r²SCANh predicts that pyrochlore Y2Ti2O7 [Fd-3m] has a highest phonon at Γ with LO-TO splitting of 800 cm⁻¹.
vdW-DF-cx gives inverse spinel nickel ferrite [Imma] (remark: the same as without the splitting, since it is a metal in vdW-DF-cx) a highest phonon at Γ with LO-TO splitting of 615 cm⁻¹.
HSEsol predicts that rock-salt SnTe [Fm-3m] has a highest phonon at Γ with LO-TO splitting of 114 cm⁻¹ and a LO phonon at Γ of 114 cm⁻¹. Measurements on it find a zone-centre LO phonon of 17 meV (rock salt, 300 K).
r²SCAN+D3 gives bismuth telluroiodide (BiTeI) [P3m1] a highest phonon at Γ with LO-TO splitting of 155 cm⁻¹.
r²SCAN0 predicts that hexagonal gallium nitride has a highest phonon at Γ with LO-TO splitting of 778 cm⁻¹. When GaN (P63mc) is measured, the zone-centre LO phonon is 744 cm⁻¹ (wurtzite, A1 (E parallel to c)).
HSE06 gives ZnWO4 [P2/c] a highest phonon at Γ with LO-TO splitting of 927 cm⁻¹.
B3LYP predicts that ilmenite nickel titanate has a highest phonon at Γ with LO-TO splitting of 773 cm⁻¹.
BLYP predicts that α-KHF2 [I4/mcm] has a highest phonon at Γ with LO-TO splitting of 1656 cm⁻¹.
r²SCAN+D3 predicts that Ta4AlC3 MAX phase (remark: the same as without the splitting, since it is a metal in r²SCAN+D3) has a highest phonon at Γ with LO-TO splitting of 688 cm⁻¹.
BLYP gives zincblende zinc sulfide a highest phonon at Γ with LO-TO splitting of 313 cm⁻¹ and a LO phonon at Γ of 313 cm⁻¹. Measurements on it find a zone-centre LO phonon of 350 cm⁻¹ (sphalerite, 298 K, natural grains in sulfide ore, Raman).
PBE gives Y-123 (yttrium barium copper oxide) (remark: the same as without the splitting, since it is a metal in PBE) a highest phonon at Γ with LO-TO splitting of 551 cm⁻¹.
PBEsol, harmonic, on the crystal relaxed again in that gives erbium phosphate (ErPO4) [I41/amd] a highest phonon at Γ with LO-TO splitting of 1167 cm⁻¹.
RPBE gives Ti2InC MAX phase (remark: the same as without the splitting, since it is a metal in RPBE) a highest phonon at Γ with LO-TO splitting of 609 cm⁻¹.
B3LYP predicts that ceria (CeO2) has a highest phonon at Γ with LO-TO splitting of 561 cm⁻¹ and a LO phonon at Γ of 561 cm⁻¹. Experiment gives it a zone-centre LO phonon of 597 cm⁻¹ (fluorite).
LDA gives layered LiCoO2 [R-3m] a highest phonon at Γ with LO-TO splitting of 644 cm⁻¹.
revPBE+D3 gives rocksalt rubidium fluoride a highest phonon at Γ with LO-TO splitting of 255 cm⁻¹ and a LO phonon at Γ of 255 cm⁻¹. Measurements on it find a zone-centre LO phonon of 286 cm⁻¹ (infrared reflectivity oscillator fit).
revPBE gives galena (PbS) [Fm-3m] a highest phonon at Γ with LO-TO splitting of 205 cm⁻¹ and a LO phonon at Γ of 205 cm⁻¹. In experiments on PbS (Fm-3m), the zone-centre LO phonon is 212 cm⁻¹ (cubic).
r²SCANh predicts that tungsten oxytetrachloride (WOCl4) [I4] has a highest phonon at Γ with LO-TO splitting of 951 cm⁻¹.
RPBE gives 413 MAX phase AlTi4N3 (remark: the same as without the splitting, since it is a metal in RPBE) a highest phonon at Γ with LO-TO splitting of 579 cm⁻¹.
revPBE+D3 gives K3GdF6 [P21/c] a highest phonon at Γ with LO-TO splitting of 439 cm⁻¹.
r²SCAN+rVV10 predicts that rocksalt potassium iodide has a highest phonon at Γ with LO-TO splitting of 142 cm⁻¹ and a LO phonon at Γ of 142 cm⁻¹. Experimentally, it has a zone-centre LO phonon of 139 cm⁻¹ (rock-salt, single crystal, from assignment of second-order Raman spectra).
LDA predicts that cubic barium zirconate [Pm-3m] has a highest phonon at Γ with LO-TO splitting of 714 cm⁻¹.
HSEsol predicts that spinel ZnCr2S4 [Fd-3m] has a highest phonon at Γ with LO-TO splitting of 414 cm⁻¹.
optB86b-vdW predicts that Na2IrO3 [C2/m] (remark: the same as without the splitting, since it is a metal in optB86b-vdW) has a highest phonon at Γ with LO-TO splitting of 531 cm⁻¹.